compound  space group  case  method  remark  result
Si-for-Sn substitution in a freestanding 1T-phase SnSe2 monolayer  -  -  dielectric-dependent range-separated hybrid r2SCAN  such values missed their lab check  (2+/0) charge transition level above the VBM 0.52 eV; (2+/0) charge transition level below the CBM 1.84 eV; Fermi-level position of the +2/0 charge-state transition, with the vacuum level as zero -6.53 eV
polar o-Hf0.5Zr0.5O2 with 12.5% of the cations replaced by Yb and 3.12% of the O sites left vacant as compensation  -  zero stress, single Hf14Zr14Yb4O62 SQS, homogeneous polarization switching via Pbcm, O ions crossing the cation planes  r2SCAN+rVV10  4f levels left out  volume per cation at the transition state 33.55 Å^3; calculated energy gap (at the transition state) 3.71 eV
amorphous SiO2 with 4.1 OH/nm²  -  reaction [C4H7O2]* + Ru(tmm)(CO)3 → [C4H7O2]Ru(tmm)(CO)2* + CO (Ru(tmm)(CO)3 = tricarbonyl(trimethylenemethane)ruthenium) at a full inhibitor layer of butanoic acid (bound by nPrCOOH + OH* → C4H7O2* + H2O; 3.4 per nm²), less one molecule per cell,, 1.45 nm² of surface per supercell  rev-vdW-DF2//r2SCAN+rVV10  not checked against measurements; one patch of a glass that a learned potential made; the separated products may be too high; the slab has a lower form  ΔE_rxn (separated reactants → separated products) 0.99 eV
bare Ir(111)  -  Si atom (in C3H9Si; bonded to 3 C, and to Ir of the surface) of reacted SiHMe3 (split into C3H9Si (on Ir) and H (on Ir)), coverage 0.98 per nm²  RPBE ΔSCF on r2SCAN+rVV10 geometries  its lab check passed, but had no case like this; other products may be lower  Si 2p3/2 XPS peak position on a Fermi-referenced binding-energy scale calibrated with one measured line 99.05 eV
B-site Be substitutional in a freestanding hexagonal BN sheet  -  -  r2SCAN+rVV10  depends on the cell's size; the conduction band edge is a weakly bound state; such values missed their lab check  (+/0) charge transition level below the CBM 5.66 eV
Ge_Al at the 180° domain wall parallel to (11-20) in hexagonal wurtzite AlN  -  armchair IDB, q = +1, 1 defect per 107 Å² of wall, rigid planar wall motion  HSE06 on r2SCAN+rVV10 geometries  not checked against measurements; uncorrected for its images' field, which can attract the wall  energy barrier for the DW to step through the point defect, easy direction of motion 2.265 eV; domain-wall step barrier through the defect, harder direction 2.265 eV; overall barrier to wall passage through the defect, lower-barrier direction 2.341 eV; highest overall energy barrier for domain-wall motion past the defect in the harder direction 2.342 eV
the gas-phase dissociative electron attachment e⁻ + CuCl(N2) → CuCl⁻ + N2  -  -  PBE0-D3(BJ)//ωB97X-D3(BJ)  not checked against measurements  thermochemical threshold at 0 K -0.29 eV
second transition state in the aqueous cleavage of the Si-O bond of Si(OSiH3)(OH)2-OSiH3 (a cluster model of SiO2) by HF with acetic acid  -  3 further explicit waters, etchant at 1 mol/L, its parts already together, associative path; at this point: H transfer  B3LYP-D4/C-PCM  -  length of the Si–O bond to the leaving group 1.843 Å; magnitude of the imaginary wavenumber 302 cm-1
amorphous InZnO_x (In/Zn = 1/5)  -  Zn atom (with a share of the trapped electrons; neighbours O at 1.95 and 2.00 Å; nearest metal Zn at 2.42 Å; 1.94 Å from the defect) at an O vacancy holding one H (charge -1; as H on metal; the missing O was bonded to 4 Zn; nearest metals Zn at 1.8 Å, Zn at 1.9 Å, Zn at 2.2 Å, Zn at 2.8 Å and Zn at 3.4 Å)  DFT-r2SCAN  not checked against measurements; a learned potential made the glass; it may ionize in a larger cell; metals trap two of the electrons, and in HSE06 such forms are almost never as stable as charge +1; without the cell's charged background, about 0.2 eV higher per unit of positive charge; with the core hole its sign may differ  Zn 1s binding energy shift without final-state effects, relative to the Zn average in the defect-free film 1.31 eV; change in the atom's initial-state Zn 1s binding energy on introducing the defect 1.16 eV
HfF4(100) with one added HfF4 unit  -  reaction Hf(py)* + pyridine(g) → Hf(py)2* (py = pyridine) at the added Hf atom (originally bonded to 6 F), 1.52 nm² cell  HSE06-D3(BJ)//r2SCAN+rVV10  not checked against measurements  ΔE of ligand uptake -1.58 eV
gas-phase dissociation C5F12⁻ (much stretched) → CF3CFCF2CF2CF3⁻ + F  -  parent molecule: perfluoropentane  ωB97M-V//ωB97X-D3(BJ)  not checked against measurements  energy of dissociation at 0 K 2.28 eV
gaseous IrH3  -  name: iridium trihydride  ωB97M-V//ωB97X-D3(BJ)  -  Ir 5d AO contribution to the excess-electron MO (optimized anion) 53 %; Ir 6s AO contribution to the excess-electron MO (optimized anion) 35 %; H 1s AO contribution to the excess-electron MO (optimized anion) 10 %; RMS orbital radius of the additional electron in the relaxed negative ion 1.6 Å
monoclinic P21/c Hf0.5Zr0.5O2  -  εxx = εyy = -3% referred to the polar phase's (101) plane, this phase's own lowest-energy orientation, one SQS realization, Hf16Zr16O64  r2SCAN+rVV10  the monoclinic phase is strongly distorted  Hf effective coordination number 6.3; mean Hf bond length 2.106 Å; Zr effective coordination number 6.3; mean Zr bond length 2.120 Å; O effective coordination number 3.2; mean O bond length 2.117 Å
a free-standing (100) film of 7 cation layers cut from monoclinic (P21/c) Hf0.5Zr0.5O2  -  Hf and Zr in alternate planes, bare  r2SCAN+rVV10  not checked against measurements; the k-mesh can miss a band edge  E_vac − E_VBM at the surface with the higher E_vac 7.47 eV; ionization energy of the surface with the lower vacuum level 7.24 eV; electron affinity of the surface with the higher vacuum level 3.51 eV; electron affinity χ at the face with the lower vacuum level 3.28 eV; calculated energy gap (counting any surface states) 3.96 eV
single molybdenum adatom on Ru(0001) whose surface layer is a quarter Bi  -  -  r2SCAN+rVV10  not checked against measurements; the adatom is metastable, as it's lower once it enters or rearranges the surface; the program warned about an electronic state; the slab's magnetism may be an artefact; the clean slab's structure differs between functionals; the added element's arrangement is assumed  activation energy for adatom exchange with a surface atom 0.853 eV
LuPdIn  P-62m  (11-20) top surface, current in that plane and perpendicular to [0001], single crystal with fully diffuse surfaces  r2SCAN + a Boltzmann size-effect model  not checked against measurements; its bulk resistivity comes from a calculation that missed its lab check; the phonons aren't converged  line resistivity at 295 K (5 nm CD, aspect ratio 1) 98.5 uOhm cm; line resistivity at 295 K (10 nm CD, aspect ratio 1) 76.6 uOhm cm; line resistivity at 295 K (20 nm CD, aspect ratio 1) 65.8 uOhm cm
B-niobium pentoxide  C2/c  titanium interstitial  DD-RSH-CAM  a lower state may be missing; this method missed its lab check on levels  free-to-bound emission linewidth at room temperature (hole capture in charge state +3) 0.79 eV
loss of one H atom from adsorbed CH2NH to the Mo(110) surface, leaving CHNH* and H*  -  -  harmonic transition-state theory on RPBE//rev-vdW-DF2  -  200 °C forward rate constant, log10(k/s⁻¹) 10.0; 300 °C forward rate constant, log10(k/s⁻¹) 10.6; 400 °C forward rate constant, log10(k/s⁻¹) 11.0; log10 of the reverse rate constant in s⁻¹ at 300 °C, per site at unit coverages 4.6; log10 γ at 300 °C, γ = reaction probability per gas-surface collision 0.0
amorphous Si3N4 with 4.3×10¹⁴ cm⁻² NH2 and 4.3×10¹⁴ cm⁻² NH  -  reaction N-H* + MoCp2H2 → N-MoH2(C5H5)* + CpH (MoCp2H2 = bis(cyclopentadienyl)dihydridomolybdenum), 1.16 nm² surface unit cell, gas-phase pressure of 10 Pa  transition-state theory on ωB97M-V//r2SCAN+rVV10  r2SCAN+rVV10 missed its lab check on sticking probabilities; its edge-sharing tetrahedra may be unusually reactive; one patch of a glass that a learned potential made; the slab has a lower form  Arrhenius activation energy referenced to the adsorbed state at 250 °C 2.60 eV; log10[k(250 °C)/s⁻¹] for the adsorbed precursor state reacting -13.4; log10 of the back-reaction rate constant in s⁻¹ at 250 °C 4.2; log10 of the reactive uptake coefficient at 250 °C -22.5
solid Fe(C7H16N3)2(tmeda) (C7H16N3 has SMILES CC(C)[N-]N=NC(C)(C)C)  -  molecular crystal, space group C2/c, Z = 2 in the primitive cell  PBE0-D4//rev-vdW-DF2  the same calculation in rev-vdW-DF2 missed its lab check on differences between like compounds  static sublimation energy without vibrational contributions 117.2 kJ mol⁻¹; Δ_subH at 298 K (approximated by static Δ_subE − 2RT) 112.2 kJ mol⁻¹; D4 London dispersion contribution to the sublimation energy (no vibrations) 135.9 kJ mol⁻¹
wurtzite GaN doped with 16.7% Gd on the cation sites  -  σ = 0, monodomain, single SQS configuration, Ga40Gd8N48  r2SCAN+rVV10  this method missed its lab check  piezoelectric coefficient d33 6.6 pm/V; piezoelectric coefficient d31 -3.2 pm/V; piezoelectric coefficient d15 -4.9 pm/V; film piezoelectric modulus d33,f under substrate clamping, along c 4.17 pm/V
IrAl  Pm-3m  O trapped at a vacancy of Al  RPBE on rescaled r2SCAN geometries  not checked against measurements; the real crystal is probably full of vacancies, unlike this ideal one  base-10 logarithm of the number of vacancies per host atom needed to bind half of the oxygen atoms at 100 °C -8.5; base-10 logarithm of the number of vacancies per host atom needed to bind half of the oxygen atoms at 400 °C -5.2; base-10 logarithm of the number of vacancies per host atom needed to bind half of the oxygen atoms at 800 °C -3.7
homonuclear pair of neutral indium atoms in isolation  -  lowest of the calculated electronic states  scalar-relativistic r2SCAN  -  energy of the second-lowest electron configuration found relative to the lowest at r = 0.5 Å 0.80 eV; energy of the second-lowest electron configuration found relative to the lowest at r = 1.1 Å 0.02 eV; energy of the second-lowest electron configuration found relative to the lowest at r = 1.2 Å 0.17 eV; energy of the second-lowest electron configuration found relative to the lowest at r = 1.3 Å 0.52 eV; energy of the second-lowest electron configuration found relative to the lowest at r = 1.4 Å 0.97 eV; energy of the second-lowest electron configuration found relative to the lowest at r = 1.8 Å 0.96 eV
c-indium oxide  -  selenium substituting for oxygen, neutral charge state, defect density 1×10²⁰ cm⁻³  r2SCAN + T-matrix and Boltzmann transport  this method missed its lab check  lattice thermal conductivity κL at room temperature in the mass-only approximation for defect scattering 13.0 W m-1 K-1; κL (300 K, defect IFC perturbation only) 11.4 W m-1 K-1
the reaction CH3CH(CH)NCHCNC(CH2)CH2* + O* → CH3CH(C)NCHCNC(CH2)CH2* + OH* on Ni(111)  -  -  rev-vdW-DF2  not checked against measurements  reaction energy with each species adsorbed separately 0.08 eV
InGaZnO4 (amorphous, low density, 5.53 g/cm³)  -  O atom (bonded to 3 In and 1 Ga; 3.03 Å from the defect) at an O vacancy (charge 0; the missing O was bonded to 4 In; nearest metals In at 2.0 Å, In at 2.1 Å, In at 2.5 Å, In at 2.5 Å and Ga at 3.5 Å)  DFT-r2SCAN  such values missed their lab check; a learned potential made the glass  C_Q (e²qQ/h) of ¹⁷O -2.55 MHz; quadrupolar asymmetry 0.84
clean cobalt (0001) surface  -  reaction MoCl5 → MoCl5* (between the inhibitors) at a full inhibitor layer of acetic acid (bound by AcOH → C2H3O2* + ½ H2; 6.8 per nm²), less one molecule per cell,, 1.47 nm² surface unit cell, gas-phase pressure of 10 Pa  transition-state theory on optB88-vdW//r2SCAN+rVV10  not checked against measurements; from a constrained structure, not a true saddle; other bonds change too; the adsorbed precursor is ionized, so this holds only at about one per cell; the inhibitors move aside, over an unknown barrier; the product can fall back, so it assumes a further step that takes 1 s; the top may be a constrained point on the way into the layer; with estimated vibrations  log10 of the net rate per site in s⁻¹ at 250 °C, ignoring competing reactions 4.1; log10 of the net rate per site in s⁻¹ at 400 °C, ignoring competing reactions 3.1; log10 of the net rate per site in s⁻¹ at 550 °C, ignoring competing reactions 0.1
gas-phase reaction HfCl4 + Si(CH3)(OSiH3)3 → Hf(CH3)Cl3 + SiCl(OSiH3)3  -  second reactant: a molecular model of a methyl; surface modeled: a low-k organosilicate  transition-state theory with Eckart tunneling on r2SCAN-D4//ωB97X-D3(BJ)  not checked against measurements; another of the model's groups binds in the highest saddle, which may lie too low  base-10 logarithm of the limiting high-pressure rate constant k∞ in cm³ molecule⁻¹ s⁻¹ at 100 °C -36.0; base-10 logarithm of the limiting high-pressure rate constant k∞ in cm³ molecule⁻¹ s⁻¹ at 200 °C -31.8; base-10 logarithm of the limiting high-pressure rate constant k∞ in cm³ molecule⁻¹ s⁻¹ at 300 °C -29.0; base-10 logarithm of the limiting high-pressure rate constant k∞ in cm³ molecule⁻¹ s⁻¹ at 400 °C -27.0
amorphous InGaO_x (In/Ga = 1/1)  -  Ga atom (bonded to 4 O; to 5 O without the defect; 2.32 Å from the defect) at an O vacancy (charge +2; the missing O was bonded to 1 In and 3 Ga; nearest metals In at 2.0 Å, Ga at 2.3 Å, Ga at 2.5 Å, Ga at 2.6 Å and Ga at 2.9 Å)  LAK on r2SCAN geometries  such values missed their lab check; a learned potential made the glass  C_Q(⁷¹Ga) -11.4 MHz
amorphous Ga2O3 (a-Ga2O3)  -  O atom (bonded to 4 Ga; 3.21 Å from the defect) at interstitial H (charge -1; as a hydroxyl; nearest metals Ga at 2.0 Å, Ga at 2.5 Å, Ga at 2.5 Å, Ga at 3.1 Å and Ga at 3.7 Å)  DFT-r2SCAN  such values missed their lab check; a learned potential made the glass; metals trap two of the electrons, and in HSE06 such forms are almost never as stable as charge +1  C_Q (e²qQ/h) of ¹⁷O -3.39 MHz; quadrupolar asymmetry 0.49
the aqueous equilibrium [Si(C2H3O2)(OH)3] + C2H4O2 ⇌ [Si(C2H3O2)2(OH)2] + H2O  -  ligand, in any protonation state: acetate  PBE0-D3(BJ)/SMD//B3LYP-D4 with no outer waters  not checked against measurements, and ωB97M-V/SMD's mean absolute error on binding constants is 8.1 log units  decadic logarithm of Keq at 25 °C -5.1
gas-phase dissociative ionization e⁻ + TaCl5(thf) → TaCl5⁺ + THF + 2 e⁻  -  thf: tetrahydrofuran  B2GP-PLYP-D3(BJ)//ωB97X-D3(BJ)  not checked against measurements  thermochemical threshold at 0 K 11.48 eV